TaRu (P4/mmm), -0.5% biaxial strain in the (100) plane by PBEsol → reflectance at 589 nm 50.08 %, refractive index at 589 nm 3.889, extinction coefficient at 589 nm 2.694, refractive index at 193 nm 1.272, extinction coefficient at 193 nm 2.926
NbPt2 (Fd-3m) by HSE12 → lowest optical phonon at the zone centre (negative if imaginary) -68.90 cm⁻¹
tetragonal Ni9MoAs2 (#123), +3.6% (110) biaxial strain, out-of-plane dimension fixed by PBEsol → calculated band gap 0.0 eV
monoclinic PtMo2ReTe8 (#10) by r2SCAN+rVV10 → density of states within about 0.4 eV of the Fermi level 0.768 states/eV per atom